First-principles data

## gaseous Co(NMe2)2, name: bis(dimethylamido)cobalt
binary-encounter-Bethe (BEB) theory on G0W0 levels//ωB97X-D3(BJ) results
remark: not checked against measurements
peak total electron-impact ionization cross section: 21.8 Å²
electron energy at the peak of the ionization cross section: 78 eV

## gaseous AlMe2(O2CH), name: (formato)dimethylaluminium
binary-encounter-Bethe (BEB) theory on Hartree-Fock orbitals with an ωB97M-V threshold results
remark: this method missed its lab check
peak total electron-impact ionization cross section: 12.7 Å²

## gaseous Cr(PF3)2, name: bis(trifluorophosphine)chromium
binary-encounter-Bethe (BEB) theory on G0W0 levels//ωB97X-D3(BJ) results
remark: not checked against measurements
peak total electron-impact ionization cross section: 17.4 Å²
electron energy at the peak of the ionization cross section: 102 eV

## gaseous HfF(NH3), name: amminefluorohafnium
binary-encounter-Bethe (BEB) theory on G0W0 levels//ωB97X-D3(BJ) results
remark: not checked against measurements
peak total electron-impact ionization cross section: 11.6 Å²
electron energy at the peak of the ionization cross section: 60 eV

## gaseous NbCl, name: niobium monochloride
binary-encounter-Bethe (BEB) theory on G0W0 levels//ωB97X-D3(BJ) results
remark: not checked against measurements
peak total electron-impact ionization cross section: 10.8 Å²
electron energy at the peak of the ionization cross section: 58 eV

## gaseous Se(OH)2, name: dihydroxoselenium
binary-encounter-Bethe (BEB) theory on Hartree-Fock orbitals with an ωB97M-V threshold results
remark: this method missed its lab check
peak total electron-impact ionization cross section: 7.19 Å²

## gaseous ZnEt(OSiH3), name: ethyl(siloxo)zinc
binary-encounter-Bethe (BEB) theory on G0W0 levels//ωB97X-D3(BJ) results
remark: this method missed its lab check
peak total electron-impact ionization cross section: 14.4 Å²

## gaseous Si(vinyl)F3, name: trifluoro(vinyl)silane
binary-encounter-Bethe (BEB) theory on Hartree-Fock orbitals with an ωB97M-V threshold results
remark: this method missed its lab check
peak total electron-impact ionization cross section: 8.94 Å²